Simulation summary

formula, case, functional, remark, result
HfO2 on the In-terminated InAs(001) surface, "In dangling bond (backed by two As and one O) with Si in place of the In (charge +1; spin moment 1 μB; 0.1 Å into the InAs from the interface; nearest its centre are Si at 0.0 Å, O at 1.7 Å and O at 1.7 Å) in a stack", PBEsol on HSE06 geometries, atoms' shifts narrowly missed their lab check; one small model of the interface, initial-state shift in the 3d binding energy of one indium atom caused by the defect centered 4.1 Å away 0.53 eV; average initial-state O 1s BE shift due to the defect for 3 atoms 4.2 Å from its center 0.15 eV
a-Al2O3/a-InGaZn4O7 stack, "N on O's site with added H (charge +3; spin moment 1 μB; 5.8 Å into the amorphous InGaZn4O7 from the interface; nearest its centre are H at 1.7 Å, N at 1.7 Å and In at 1.7 Å) in a stack", PBEsol on HSE06 geometries, atoms' shifts narrowly missed their lab check; one small model of the interface; includes a wider rearrangement of the stack; atoms move off their sites, initial-state shift in the 3d binding energy of one indium atom caused by the defect centered 1.7 Å away 0.22 eV; initial-state shift in the 1s binding energy of one oxygen atom caused by the defect centered 1.7 Å away 1.21 eV; initial-state shift in the 2p binding energy of one zinc atom caused by the defect centered 2.4 Å away 1.08 eV; initial-state shift in the 1s binding energy of one oxygen atom caused by the defect centered 2.4 Å away 0.13 eV; initial-state shift in the 1s binding energy of one oxygen atom caused by the defect centered 2.5 Å away 0.48 eV; initial-state shift in the 1s binding energy of one oxygen atom caused by the defect centered 2.7 Å away 2.68 eV